Calculated properties

With PET-MAD-S 1.6 (machine-learned potential), we obtain for Ta replacing Sn (site 1 of 2) in Cd1 O6 Sn2 Zn1 [R3] (1 in 8) an energy of substitution of -4.2 eV.
With PBE, we obtain for As replacing Ge (site 3 of 5) in Ge1 Sn1 [Imm2] (1 in 15) (remark: doubtful: it relaxed to a cell whose proportions differ from the given one's by over 8%) an energy of substitution of 0.1 eV.
With LDA, we obtain for C replacing N in Hf1 N2 Ta1 [P-6m2] (1 in 18) an energy of substitution of 2.0 eV.
With PBEsol, we obtain for Ag replacing Pb in a sheet of Pb1 Sb2 Te4 (1 in 4) an energy of substitution of 1.1 eV.
With PET-OMAD-S+D3(BJ) (machine-learned potential), we obtain for Bi replacing Ge (4-fold site) in C3 Ge2 Si7 [Cm] (1 in 6) an energy of substitution of 1.9 eV.
With r²SCAN+rVV10, we obtain for Bi replacing Mn in MnAl2O4 spinel [Fd-3m] (1 in 8) an energy of substitution of 6.6 eV.
With RPBE, we obtain for Al replacing Si (site 1 of 2) in 4H-SiC [P63mc] (1 in 16) an energy of substitution of 1.5 eV.
Calculations on O substituting for N (next to 3 Al and 1 Ga) in GaAlN2 [P3m1] (1 in 18) with r²SCAN (remark: doubtful: it includes the strain energy of another functional's geometry) yield an energy of substitution of 0.0 eV.
With PET-MAD-S 1.6 (machine-learned potential), we obtain for Al substituting for Ga in In2GaSbAs2 [P3m1] (1 in 4) an energy of substitution of -0.1 eV.
With PBE, we obtain for P replacing S in Pb1 S1 [I4/mmm] (under -0.5% of biaxial strain in the (001) plane, 1 in 16) an energy of substitution of 1.8 eV.
With PET-OMat-S+D3(BJ) (machine-learned potential), we obtain for V substituting for W in WMoS2Se2 [P-6m2] (1 in 4) an energy of substitution of -0.5 eV.
With SevenNet-0 (machine-learned potential), we obtain for Ga replacing Sn in C3 Si2 Sn1 [P3m1] (1 in 4) an energy of substitution of -0.8 eV.
Calculations on Sb substituting for Ge in Si2CGe [P3m1] (1 in 9) with PET-OMat-S (machine-learned potential) yield an energy of substitution of 1.5 eV.
Calculations on Al replacing Ge (site 1 of 2) in Ge3 N8 Si3 [C2] (1 in 6) with PBE yield an energy of substitution of -1.4 eV.
Calculations on Ag substituting for Au in LuAu2In [Fm-3m] (1 in 16) with PBE yield an energy of substitution of 0.6 eV.
With PET-OMat-S (machine-learned potential), we obtain for Sb replacing Ge in C2 Ge1 Si3 [P3m1] (1 in 4) an energy of substitution of 1.6 eV.
With r²SCAN, we obtain for Sr replacing La (6-fold site) in Ag4 La3 Sn4 [C2/m] (1 in 9) (remark: doubtful: it includes the strain energy of another functional's geometry) an energy of substitution of 0.6 eV.
Calculations on Cl replacing Se in Hf1 S3 Se1 Zr1 [P3m1] (1 in 4) with PBEsol (remark: doubtful: it includes the strain energy of another functional's geometry) yield an energy of substitution of -0.8 eV.
With MACE-MPA-0 (machine-learned potential), we obtain for O replacing N (next to 2 Nb and 4 Ta) in N3 Nb1 Ta2 [Amm2] (1 in 15) an energy of substitution of -0.4 eV.
Calculations on Zn replacing In in a sheet of Ga1 In1 S1 Se1 (1 in 9) with MACE-MPA-0 (machine-learned potential) yield an energy of substitution of 0.2 eV.
Calculations on Cl substituting for Se (4-fold site) in K3SbSe4 [R3c] (1 in 16) with PET-OMat-S+D3(BJ) (machine-learned potential) yield an energy of substitution of -1.5 eV.
With PBEsol, we obtain for Sn replacing In (site 2 of 2) in Ga1 In5 N6 [P31m] (1 in 15) an energy of substitution of 0.3 eV.
Calculations on Pb replacing Sb (next to 2 S, 1 Se and 3 Te) in S1 Sb2 Se1 Te1 [P2/m] (1 in 16) with PBE+D3(BJ) (remark: doubtful) yield an energy of substitution of -0.4 eV.
Calculations on Bi replacing Mg (site 3 of 3) in Cd1 Mg3 O6 Zn2 [P3m1] (1 in 9) with PBE yield an energy of substitution of 4.8 eV.